* amorphous In-Ga-Zn oxide (In:Ga:Zn = 1:3:6), Zn atom (bonded to 4 O; to 5 O without the defect; 3.28 Å from the defect) at an O vacancy with one H 2.3 Å away (charge -1; as H on metal; the missing O was bonded to 1 Ga and 3 Zn; the metals nearest to the vacant site are Ga at 1.5 Å, Zn at 1.7 Å, Zn at 1.7 Å, Zn at 2.6 Å and In at 3.4 Å): r2SCAN meta-GGA (remark: not checked against measurements; a learned potential made the glass; metals trap two of the electrons, and in HSE06 such forms are almost never as stable as charge +1; without the cell's charged background, about 0.2 eV higher per unit of positive charge; with the core hole its sign may differ) Zn 1s binding energy shift in the initial-state approximation, relative to the Zn mean in the pristine film 0.14 eV, Zn 1s BE shift (initial state only, same atom, defective minus pristine) 0.23 eV
* amorphous In-Ga-Zn oxide (In:Ga:Zn = 1:2:1), Zn atom (bonded to 5 O; to 4 O without the defect; 3.70 Å from the defect) at an O vacancy with one H 3.9 Å away (charge -1; as H on metal; the missing O was bonded to 1 In and 2 Ga; the metals nearest to the vacant site are In at 1.4 Å, Ga at 1.7 Å, Zn at 2.2 Å, Ga at 2.8 Å and Zn at 3.6 Å): r2SCAN meta-GGA (remark: not checked against measurements; a learned potential made the glass; metals trap two of the electrons, and in HSE06 such forms are almost never as stable as charge +1; without the cell's charged background, about 0.2 eV higher per unit of positive charge; with the core hole its sign may differ) Zn 1s binding energy shift in the initial-state approximation, relative to the Zn mean in the pristine film -0.28 eV, Zn 1s BE shift (initial state only, same atom, defective minus pristine) -0.22 eV
* amorphous gallium zinc oxide with an atomic Ga:Zn ratio of 1:2, Zn atom (bonded to 3 O; to 4 O without the defect; 1.63 Å from the defect) at an O vacancy with one H 2.4 Å away (charge -1; as H on metal; the missing O was bonded to 1 Ga and 3 Zn; the metals nearest to the vacant site are Zn at 1.6 Å, Ga at 1.8 Å, Zn at 2.0 Å, Zn at 2.5 Å and Zn at 3.5 Å): r2SCAN meta-GGA (remark: not checked against measurements; a learned potential made the glass; metals trap two of the electrons, and in HSE06 such forms are almost never as stable as charge +1; without the cell's charged background, about 0.2 eV higher per unit of positive charge; with the core hole its sign may differ) Zn 1s binding energy shift in the initial-state approximation, relative to the Zn mean in the pristine film 0.54 eV, Zn 1s BE shift (initial state only, same atom, defective minus pristine) 0.68 eV
* amorphous mixed oxide of indium, gallium and zinc in the atomic proportions 5:1:3, Zn atom (bonded to 4 O and 1 H; to 5 O without the defect; 1.72 Å from the defect) at an O vacancy holding two H (charge 0; as two H on metals; the missing O was bonded to 2 In, 1 Ga and 1 Zn; nearest metals Zn at 2.1 Å, Ga at 2.1 Å, In at 2.2 Å, In at 2.3 Å and In at 3.4 Å): r2SCAN meta-GGA (remark: not checked against measurements; a learned potential made the glass; with the core hole its sign may differ) Zn 1s binding energy shift in the initial-state approximation, relative to the Zn mean in the pristine film 0.41 eV, Zn 1s BE shift (initial state only, same atom, defective minus pristine) 0.40 eV
* amorphous In-Ga-Zn oxide (In:Ga:Zn = 2:1:3), Zn atom (neighbours O at 1.93, 2.02 and 2.05 Å; H at 1.59 Å; nearest metal In at 2.82 Å; 1.59 Å from the defect) at an O vacancy holding two H (charge 0; as two H on metals; the missing O was bonded to 1 Ga and 3 Zn; nearest metals Zn at 1.9 Å, Zn at 2.0 Å, Zn at 2.5 Å, Ga at 3.2 Å and Zn at 3.3 Å): r2SCAN meta-GGA (remark: not checked against measurements; a learned potential made the glass; with the core hole its sign may differ) Zn 1s binding energy shift in the initial-state approximation, relative to the Zn mean in the pristine film 0.38 eV, Zn 1s BE shift (initial state only, same atom, defective minus pristine) 0.63 eV
* amorphous In-Ga-Zn oxide (In:Ga:Zn = 1:4:1), Zn atom (bonded to 4 O; 3.91 Å from the defect) at an O vacancy holding one H (charge -1; as H on metal; the missing O was bonded to 2 Ga and 1 Zn; nearest metals Ga at 1.5 Å, Ga at 1.5 Å, Zn at 2.1 Å, Zn at 3.5 Å and Zn at 3.6 Å): r2SCAN meta-GGA (remark: not checked against measurements; a learned potential made the glass; metals trap two of the electrons, and in HSE06 such forms are almost never as stable as charge +1; without the cell's charged background, about 0.2 eV higher per unit of positive charge; with the core hole its sign may differ) Zn 1s binding energy shift in the initial-state approximation, relative to the Zn mean in the pristine film -0.38 eV, Zn 1s BE shift (initial state only, same atom, defective minus pristine) -0.10 eV
* amorphous indium zinc oxide with an atomic In:Zn ratio of 1:2, Zn atom (bonded to 4 O; to 5 O without the defect; 3.92 Å from the defect) at an O vacancy (charge +2; the missing O was bonded to 2 In and 2 Zn; nearest metals Zn at 1.9 Å, In at 1.9 Å, Zn at 2.0 Å, In at 2.5 Å and Zn at 3.0 Å): r2SCAN meta-GGA (remark: not checked against measurements; a learned potential made the glass; without the cell's charged background, about 0.2 eV higher per unit of positive charge; with the core hole its sign may differ) Zn 1s binding energy shift in the initial-state approximation, relative to the Zn mean in the pristine film 0.41 eV, Zn 1s BE shift (initial state only, same atom, defective minus pristine) 0.42 eV
* amorphous Ga-Zn oxide (Ga:Zn = 1:1), Zn atom (bonded to 4 O; 3.53 Å from the defect) (the lower in shift of 2 such) at an O vacancy holding one H (charge -1; as H on metal; the missing O was bonded to 2 Ga and 1 Zn; nearest metals Ga at 1.7 Å, Ga at 2.0 Å, Zn at 2.2 Å, Ga at 3.6 Å and Ga at 3.6 Å): r2SCAN meta-GGA (remark: not checked against measurements; a learned potential made the glass; metals trap two of the electrons; without the cell's charged background, about 0.2 eV higher per unit of positive charge; with the core hole its sign may differ) Zn 1s binding energy shift in the initial-state approximation, relative to the Zn mean in the pristine film -0.55 eV, Zn 1s BE shift (initial state only, same atom, defective minus pristine) -0.19 eV
* amorphous gallium zinc oxide with an atomic Ga:Zn ratio of 2:1, Zn atom (with a share of the trapped electrons; neighbours O at 2.03, 2.06 and 2.44 Å; nearest metal Ga at 2.43 Å; 1.74 Å from the defect) at an O vacancy (charge 0; the missing O was bonded to 2 Ga and 1 Zn; nearest metals Ga at 1.7 Å, Zn at 1.7 Å, Ga at 2.4 Å, Ga at 3.2 Å and Ga at 3.5 Å): r2SCAN meta-GGA (remark: not checked against measurements; a learned potential made the glass; with the core hole its sign may differ) Zn 1s binding energy shift in the initial-state approximation, relative to the Zn mean in the pristine film 0.85 eV, Zn 1s BE shift (initial state only, same atom, defective minus pristine) 0.44 eV
* amorphous mixed oxide of indium, gallium and zinc in the atomic proportions 5:1:6, Zn atom (bonded to 4 O; 3.98 Å from the defect) at an O vacancy holding one H (charge +1; as H on metal; the missing O was bonded to 3 In and 1 Zn; nearest metals Zn at 2.0 Å, In at 2.3 Å, In at 2.4 Å, In at 2.8 Å and In at 2.8 Å): r2SCAN meta-GGA (remark: not checked against measurements; a learned potential made the glass; without the cell's charged background, about 0.2 eV higher per unit of positive charge; with the core hole its sign may differ) Zn 1s binding energy shift in the initial-state approximation, relative to the Zn mean in the pristine film -0.30 eV, Zn 1s BE shift (initial state only, same atom, defective minus pristine) 0.00 eV
* amorphous indium zinc oxide with an atomic In:Zn ratio of 1:3, Zn atom (neighbours O at 1.94, 1.96 and 2.00 Å; H at 1.62 Å; nearest metal Zn at 3.11 Å; 1.62 Å from the defect) at interstitial H (charge -1; as H on metal; nearest metals Zn at 1.6 Å, Zn at 1.9 Å, In at 2.2 Å, Zn at 3.0 Å and Zn at 3.1 Å): r2SCAN meta-GGA (remark: not checked against measurements; a learned potential made the glass; usually not the lowest form at this charge; without the cell's charged background, about 0.2 eV higher per unit of positive charge; with the core hole its sign may differ) Zn 1s binding energy shift in the initial-state approximation, relative to the Zn mean in the pristine film 0.36 eV, Zn 1s BE shift (initial state only, same atom, defective minus pristine) 0.52 eV
* amorphous In-Zn oxide (In:Zn = 1:5), Zn atom (bonded to 5 O; to 4 O without the defect; 2.73 Å from the defect) at interstitial H (charge +1; as a hydroxyl; nearest metals Zn at 2.4 Å, Zn at 2.5 Å, Zn at 2.5 Å, Zn at 2.6 Å and Zn at 2.6 Å): r2SCAN meta-GGA (remark: not checked against measurements; a learned potential made the glass; includes a lasting rearrangement of the glass; without the cell's charged background, about 0.2 eV higher per unit of positive charge; with the core hole its sign may differ) Zn 1s binding energy shift in the initial-state approximation, relative to the Zn mean in the pristine film -0.27 eV, Zn 1s BE shift (initial state only, same atom, defective minus pristine) -0.15 eV
* amorphous In-Ga-Zn oxide (In:Ga:Zn = 3:1:2), Zn atom (bonded to 4 O; 3.99 Å from the defect) at interstitial H (charge -1; as a hydroxyl; nearest metals Zn at 2.4 Å, Zn at 2.5 Å, Ga at 2.9 Å, Ga at 3.2 Å and In at 3.3 Å): r2SCAN meta-GGA (remark: not checked against measurements; a learned potential made the glass; it may ionize in a larger cell; metals trap two of the electrons, and in HSE06 such forms are almost never as stable as charge +1; includes a lasting rearrangement of the glass; without the cell's charged background, about 0.2 eV higher per unit of positive charge; with the core hole its sign may differ) Zn 1s binding energy shift in the initial-state approximation, relative to the Zn mean in the pristine film 0.36 eV, Zn 1s BE shift (initial state only, same atom, defective minus pristine) -0.06 eV
* amorphous In-Ga-Zn oxide (In:Ga:Zn = 1:1:4), Zn atom (bonded to 4 O; 1.89 Å from the defect) at an O vacancy (charge +2; the missing O was bonded to 4 Zn; nearest metals Zn at 1.9 Å, Zn at 2.0 Å, Zn at 2.2 Å, Zn at 2.5 Å and Zn at 3.4 Å): r2SCAN meta-GGA (remark: not checked against measurements; a learned potential made the glass; includes a lasting rearrangement of the glass; without the cell's charged background, about 0.2 eV higher per unit of positive charge; with the core hole its sign may differ) Zn 1s binding energy shift in the initial-state approximation, relative to the Zn mean in the pristine film 0.49 eV, Zn 1s BE shift (initial state only, same atom, defective minus pristine) 0.45 eV
* amorphous indium zinc oxide with an atomic In:Zn ratio of 5:1, Zn atom (bonded to 4 O; 3.56 Å from the defect) at an O vacancy holding two H (charge 0; as two H on metals; the missing O was bonded to 2 In and 1 Zn; nearest metals Zn at 1.9 Å, In at 2.2 Å, In at 2.4 Å, Zn at 3.2 Å and In at 3.4 Å): r2SCAN meta-GGA (remark: not checked against measurements; a learned potential made the glass; the structure isn't a minimum in HSE06; with the core hole its sign may differ) Zn 1s binding energy shift in the initial-state approximation, relative to the Zn mean in the pristine film -0.24 eV, Zn 1s BE shift (initial state only, same atom, defective minus pristine) -0.08 eV
* amorphous gallium zinc oxide with an atomic Ga:Zn ratio of 1:5, Zn atom (bonded to 4 O; 3.78 Å from the defect) (the lower in shift of 2 such) at an O vacancy (charge +2; the missing O was bonded to 1 Ga and 2 Zn; nearest metals Zn at 2.0 Å, Zn at 2.7 Å, Ga at 2.7 Å, Zn at 2.8 Å and Zn at 3.0 Å): r2SCAN meta-GGA (remark: not checked against measurements; a learned potential made the glass; includes a lasting rearrangement of the glass; without the cell's charged background, about 0.2 eV higher per unit of positive charge; with the core hole its sign may differ) Zn 1s binding energy shift in the initial-state approximation, relative to the Zn mean in the pristine film -0.03 eV, Zn 1s BE shift (initial state only, same atom, defective minus pristine) 0.09 eV
* amorphous mixed oxide of indium, gallium and zinc in the atomic proportions 2:1:1, Zn atom (neighbours O at 1.99, 2.02, 2.04, 2.05 and 2.15 Å; nearest metal Ga at 2.75 Å), melt-quench model no. 8, without defects: r2SCAN meta-GGA (remark: not checked against measurements; a learned potential made the glass) Zn 1s binding energy shift in the initial-state approximation, relative to the Zn mean in the pristine film -0.62 eV
* amorphous mixed oxide of indium, gallium and zinc in the atomic proportions 1:3:2, Zn atom (bonded to 5 O; to 4 O without the defect; 3.65 Å from the defect) at interstitial H (charge -1; as a hydroxyl; nearest metals Ga at 2.3 Å, Zn at 2.4 Å, Zn at 2.7 Å, In at 2.8 Å and Ga at 2.8 Å): r2SCAN meta-GGA (remark: not checked against measurements; a learned potential made the glass; metals trap two of the electrons, and in HSE06 such forms are almost never as stable as charge +1; includes a lasting rearrangement of the glass; without the cell's charged background, about 0.2 eV higher per unit of positive charge; with the core hole its sign may differ) Zn 1s binding energy shift in the initial-state approximation, relative to the Zn mean in the pristine film -0.09 eV, Zn 1s BE shift (initial state only, same atom, defective minus pristine) 0.29 eV
* amorphous In-Ga-Zn oxide (In:Ga:Zn = 1:1:2), Zn atom (bonded to 4 O; 3.48 Å from the defect) at an O vacancy with one H 3.7 Å away (charge -1; as H on metal; the missing O was bonded to 2 Ga and 1 Zn; the metals nearest to the vacant site are Zn at 1.4 Å, In at 1.9 Å, Zn at 2.3 Å, Ga at 3.0 Å and Zn at 3.3 Å): r2SCAN meta-GGA (remark: not checked against measurements; a learned potential made the glass; metals trap two of the electrons, and in HSE06 such forms are almost never as stable as charge +1; without the cell's charged background, about 0.2 eV higher per unit of positive charge; with the core hole its sign may differ) Zn 1s binding energy shift in the initial-state approximation, relative to the Zn mean in the pristine film -0.06 eV, Zn 1s BE shift (initial state only, same atom, defective minus pristine) 0.15 eV
* amorphous mixed oxide of indium, gallium and zinc in the atomic proportions 3:2:1, Zn atom (bonded to 4 O; 3.74 Å from the defect) at an O vacancy (charge +2; the missing O was bonded to 1 In, 1 Ga and 1 Zn; nearest metals Ga at 2.2 Å, In at 2.5 Å, Zn at 2.6 Å, In at 3.1 Å and Ga at 3.5 Å): r2SCAN meta-GGA (remark: not checked against measurements; a learned potential made the glass; without the cell's charged background, about 0.2 eV higher per unit of positive charge; with the core hole its sign may differ) Zn 1s binding energy shift in the initial-state approximation, relative to the Zn mean in the pristine film 0.27 eV, Zn 1s BE shift (initial state only, same atom, defective minus pristine) 0.15 eV
* amorphous In-Zn oxide (In:Zn = 1:1), Zn atom (bonded to 4 O; 3.48 Å from the defect) at interstitial H (charge -1; as a hydroxyl; nearest metals In at 2.6 Å, Zn at 2.6 Å, In at 2.6 Å, In at 2.9 Å and Zn at 2.9 Å): r2SCAN meta-GGA (remark: not checked against measurements; a learned potential made the glass; metals trap two of the electrons, and in HSE06 such forms are almost never as stable as charge +1; includes a lasting rearrangement of the glass; without the cell's charged background, about 0.2 eV higher per unit of positive charge; with the core hole its sign may differ) Zn 1s binding energy shift in the initial-state approximation, relative to the Zn mean in the pristine film 0.07 eV, Zn 1s BE shift (initial state only, same atom, defective minus pristine) 0.02 eV
* amorphous indium zinc oxide with an atomic In:Zn ratio of 2:1, Zn atom (bonded to 4 O; 3.32 Å from the defect) at an O vacancy holding one H (charge -1; as H on metal; the missing O was bonded to 3 In; nearest metals In at 1.7 Å, In at 1.9 Å, In at 2.2 Å, In at 3.3 Å and In at 3.7 Å): r2SCAN meta-GGA (remark: not checked against measurements; a learned potential made the glass; it may ionize in a larger cell; metals trap two of the electrons, and in HSE06 such forms are almost never as stable as charge +1; without the cell's charged background, about 0.2 eV higher per unit of positive charge; with the core hole its sign may differ) Zn 1s binding energy shift in the initial-state approximation, relative to the Zn mean in the pristine film 0.28 eV, Zn 1s BE shift (initial state only, same atom, defective minus pristine) 0.16 eV